Compound	Space group	System	Method	Remark	Result
the gas-phase protolysis Ni(CH2CHCH2)Cp + HBr → NiCpBr + CH3CHCH2	-	-	ωB97M-V//ωB97X-D3(BJ)	this method missed its lab check on activation energies	enthalpy of activation at 298 K (singlet pathway, from separated reactants) 63.3 kJ/mol
hydroxylated (001) surface of anatase TiO2 with 4.7 terminal OH groups per nm²	-	Cl atom (in ClHOTi; bonded to Ti) of the adsorbed product of the step (O)2TiCl2* + H2O → (O)2TiCl(OH)* + HCl (earlier: TiCl4 binds at O-H and loses Cl as HCl, then the grafted group loses Cl as HCl to another O-H), areal coverage of 0.78 per square nanometer	r2SCAN+rVV10	the real surface's full reconstruction is left out; the product may have lower forms	chlorine–titanium bond length 2.23 angstrom; height relative to the topmost heavy atom of the surface before adsorption 2.6 angstrom
SiCl on the Si-terminated (110) surface of Mo3Si precovered with 4.4 Cl/nm²	-	slab area 1.35 × 10⁻¹⁴ cm² per cell	RPBE//rev-vdW-DF2	the same calculation in rev-vdW-DF2 missed its lab check on clean surfaces	energy of formation from SiH4(g), HCl(g) and H2(g) -1.17 eV; change in E_ads with respect to the pristine surface (positive = less strongly bound) -0.08 eV
bare Mo(110)	-	ordered monolayer of the thiol C11H25NS (R-SH → RS* + ½ H2, R = 11-aminoundecyl)	rev-vdW-DF2	not checked against measurements; a small difference, which magnifies errors	ΔE_rxn per additional molecule for a coverage change from 3.58 to 4.09 nm⁻² (exothermic if negative) -3.1 eV; ΔE_rxn per additional molecule for a coverage change from 4.09 to 4.77 nm⁻² (exothermic if negative) -3.1 eV
Ag substituting for one Ti atom at a depth of 2.2 Å in Ti(0001)	-	-	RPBE on rescaled rev-vdW-DF2 geometries	the same calculation in rev-vdW-DF2 missed its lab check on pure metals; magnetic, but relaxed without spin	substitution energy E_sub (Ag on the Ti site, elemental solid reference states) 0.59 eV; ΔE_seg (this site minus the equivalent site at 4.5 Å depth) 0.36 eV
monoclinic O2Zr	P2_1/c, monoclinic	complex formed by O-site F and O-site Cl (F_O–Cl_O), charge +1, spin 1/2, on the O site with 3 Zr at a mean 2.09 Å and the O site with 3 Zr at a mean 2.09 Å, about C1 symmetry, nucleus: O with 4 Zr at 2.11 to 2.29 Å, 2.11 Å from the atom with the most spin	r2SCAN on HSE06 geometries	in a test radical the isotropic part was over 25% off the all-electron value	¹⁷O hyperfine coupling (A_xx + A_yy + A_zz)/3 -3.28 MHz; electron–nuclear dipolar coupling constant T for ¹⁷O (A∥ = A_iso + 2T) -7.29 MHz
AlN(0001) with 3/4 ML of F (1 ML = one per top-layer Al atom)	-	Cl atom (bonded to H, and to Al of the surface; donating an H bond to F) of intact adsorbed HCl, areal coverage of 1.00 per square nanometer	r2SCAN+rVV10	the slab has an unscreened polarization field; at best metastable, as a reacted form is lower; a bond of the surface opens	chlorine–hydrogen bond length 1.41 angstrom; Cl–Al(surf) bond length 2.31 angstrom; H···A contact length of the donated hydrogen bond (A = F) 1.35 angstrom; height relative to the topmost heavy atom of the surface before adsorption 0.5 angstrom
As substituting for Si at the coincidence interface of tetragonal MoSi2(110) with N-terminated wurtzite AlN(000-1)	-	one impurity atom per 0.71 nm², near-coincidence match of 4:9 surface cells, in-plane rotation 0.1°, misfit accommodated by straining AlN -2.8% and -3.1%	r2SCAN	not checked against measurements; an idealized interface, with no sites tried inside the AlN	lowest segregation energy, referenced to a substitutional site in bulk MoSi2 (negative values favour segregation) -0.60 eV
amorphous 5:1:6 indium-gallium-zinc oxide	-	In atom (with a share of the trapped electrons; neighbours O at 2.16, 2.18 and 2.21 Å; nearest metal Zn at 3.06 Å; 2.33 Å from the defect) at an O vacancy holding two H (charge 0; as one H on metal and a hydroxyl; the missing O was bonded to 2 In and 1 Ga; nearest metals Ga at 1.9 Å, In at 2.3 Å, In at 2.5 Å, Zn at 3.2 Å and Zn at 3.8 Å)	r2SCAN	a learned potential made the glass; it may ionize in a larger cell	number of s electrons gained within the atom's sphere on introducing the defect 0.29
Ni3Si	Pm-3m, cubic	I trapped at a vacancy of Si, I neighboring 12 Ni, incl. Si vacancy formation, μ_I from I2(g), μ_Si from pure Si	RPBE on rescaled r2SCAN geometries	not checked against measurements	heat of solution without zero-point correction 4.54 eV; zero-point-corrected dissolution energy (zero-point term from r²SCAN) 4.56 eV
F adsorbed on Sc-terminated ScSi(010)	-	axes c < a < b, the most weakly bound atom of an adsorbed layer of 5.2 F atoms/nm² (3 per cell), with the others left on the surface, most stable site	rev-vdW-DF2	-	F local vibrational mode (LVM) frequency, lowest of three, host frozen 44 cm⁻¹; vibrational wavenumber of F in the frozen host (intermediate mode of three) 69 cm⁻¹; highest of the three F normal-mode frequencies in a rigid host 535 cm⁻¹
amorphous In-Zn oxide (In:Zn = 1:3)	-	O atom (bonded to 1 In and 4 Zn; 3.30 Å from the defect) at an O vacancy with one H 2.2 Å away (charge -1; as H on metal; the missing O was bonded to 1 In and 3 Zn; the metals nearest to the vacant site are Zn at 1.6 Å, In at 1.9 Å, Zn at 2.1 Å, Zn at 2.2 Å and Zn at 3.2 Å)	LAK on r2SCAN geometries	such values missed their lab check; a learned potential made the glass; the structure isn't a minimum in HSE06; it may ionize in a larger cell; metals trap two of the electrons, and in HSE06 such forms are almost never as stable as charge +1	¹⁷O quadrupolar coupling constant C_Q 1.81 MHz
hydroxylated wurtzite ZnO(0001), with 5.6 bridging OH per nm²	-	surface Zn atom (bonded to 3 O, and to Cl of the adsorbate; 1.3 Å below the adsorbate-free surface's top heavy atom) beside reacted Si2Cl6 (split into Cl5Si2 (on O) and Cl (on Zn)), coverage 0.92 per nm²	PBEsol ΔSCF on r2SCAN+rVV10 geometries	its lab check passed, but had no case like this; the slab has an unscreened polarization field; the slab's own field lowers the top's lines by roughly 0.2 eV against the substrate's; its calibration, in a metal, may not carry over; other products may be lower	Zn 2p3/2 binding energy (referenced to the vacuum level of the adsorbate-free surface, calibrated to one measured line) 1024.38 eV
In2O3 glass	-	one He atom, most stable location in one simulation box, center-to-nearest-atom distance in undisturbed glass: 2.16 Å, shortest contact: He···O 2.27 Å	r2SCAN on r2SCAN+rVV10 geometries	not checked against measurements; a learned potential made the glass	E(host + dissolved gas) − E(host) − E(free gas) 0.51 eV
O2Si	-	recoiling O atom, alpha-quartz phase, 2 bonds to silicon, simulation cell of 180 atoms at 0 K, initial velocity roughly 3° from straight at a bond partner, 3° from head-on to a bonded neighbour and 71° from c, Si atom 1.6 Å forward along the launch line and 0.1 Å off it	r2SCAN molecular dynamics	the pseudopotentials are a few % off in the closest collision	greatest distance of the primary recoil atom from its original site for an initial kinetic energy of 46.9 eV 2.55 angstrom; greatest distance of the primary recoil atom from its original site for an initial kinetic energy of 51.4 eV 4.08 angstrom
amorphous 1:1:2 indium-gallium-zinc oxide	-	O atom (bonded to 2 Ga and 1 Zn; 2.70 Å from the defect) at an O vacancy holding one H (charge -1; as H on metal; the missing O was bonded to 2 Ga and 1 Zn; nearest metals Ga at 1.5 Å, Ga at 1.7 Å, Zn at 2.1 Å, Zn at 3.2 Å and Zn at 3.4 Å)	r2SCAN	such values missed their lab check; a learned potential made the glass; metals trap two of the electrons, and in HSE06 such forms are almost never as stable as charge +1	¹⁷O quadrupolar coupling constant C_Q 5.16 MHz; η_Q 0.27
clean NiSi(010) (Pnma setting, b the shortest axis)	-	N atom (bonded to 2 H and C, and to Si of the surface) of intact adsorbed MeNH2, areal coverage of 0.89 per square nanometer	r2SCAN+rVV10	the thin slab distorts; the surface is metastable, as it has a lower form	nitrogen–hydrogen bond length 1.02 angstrom; nitrogen–carbon bond length 1.48 angstrom; N–Si(surf) bond length 1.93 angstrom; height relative to the topmost heavy atom of the surface before adsorption 1.7 angstrom
(V_O + Cl) near the interface of amorphous SiO2 with overlying orthorhombic HfO2(100)	-	0.7 Å deep in the o-phase HfO2, relative to interface 1	TASK	one site in one model; the same calculation in HSE06 missed its lab check	ε(+1/-1) − E_VBM (orthorhombic HfO2) 5.11 eV
diamond-cubic Ge	Fd-3m	Mo on Ge's site, neutral, 2 unpaired electrons	HSE06 (partly with r2SCAN force constants) + T-matrix	not checked against measurements; leaves out scattering by the defect's spin or reorientation; from a small supercell, whose images affect the defect strongly	lowest-lying phonon scattering resonance frequency, phase-shift derived, sharp or broad 2.0 THz
a-InGaZnO4 (6.9 OH/nm²)	-	Cl atom (in Cl3HOTa; bonded to Ta) of the adsorbed product of the step O-TaCl4* + H2O → O-TaCl3(OH)* + HCl (earlier: TaCl5 binds at O-H and loses Cl as HCl), areal coverage of 0.86 per square nanometer	HSE06 ΔSCF on r2SCAN+rVV10 geometries	not checked against measurements; one small patch, and a learned potential made the glass; the surface is metastable, as it has a lower form; the product may have lower forms	Cl 2p3/2 core-electron binding-energy shift relative to molecular TaCl5 in the gas phase, Cl bound to Ta, mean over 5 atoms -1.88 eV
aqueous conversion of [Ge(H3SiO4)2(OH)3]⁻ (trigonal bipyramidal, singlet, ligand bound by 2 O, protonated at O ×6) to [GeO(H3SiO4)2(OH)]⁻ (tetrahedral, singlet, ligand bound by 2 O, protonated at O ×6)	-	balanced by liquid water; ligand, in any protonation state: silicate	PBE0-D3(BJ)/SMD//B3LYP-D4 with no outer waters	not checked against measurements	standard Gibbs free energy change at 25 °C 4.5 kJ/mol
wurtzite GaN	P63mc	Cu on Ga's site, neutral, 2 unpaired electrons	HSE06	its small supercell probably lowers the symmetry; rough, as its electronic state depends on the k-points	minimum copper–nitrogen separation r_min 1.95 angstrom; k_stretch(Cu–N) for the nearest N 6.7 eV/Å²; Cu–N distance to the 2nd nearest N atom 1.98 angstrom; k_stretch(Cu–N) for the 2nd closest N atom to Cu 5.3 eV/Å²; distance between Cu and its 3rd closest N neighbor 2.00 angstrom; Cu–N stretching force constant for the 3rd nearest N atom 3.0 eV/Å²
Sb	R-3m, rhombohedral	cleavage on the (01-12) plane, A7 phase, cleavage across the 2.92 Å interlayer gap	r2SCAN	-	decohesion stress at 1.05 Å opening without atomic relaxation 4.94 GPa; decohesion stress at 1.4 Å opening without atomic relaxation 3.18 GPa; decohesion stress at 1.9 Å opening without atomic relaxation 1.53 GPa; decohesion stress at 2.6 Å opening without atomic relaxation 0.52 GPa; decohesion stress at 3.6 Å opening without atomic relaxation 0.07 GPa
P interstitial in a-Ta4N	-	optimized from starting points in the largest free-volume pockets, avg. over sites	PBEsol on r2SCAN geometries	the same calculation in r2SCAN missed its lab check; a learned potential made the glass; single hops understate the barrier to diffusion	single-hop diffusion barrier, easiest hop 2.23 eV; saddle-point solution energy of the lowest-barrier hop vs. bulk P -0.35 eV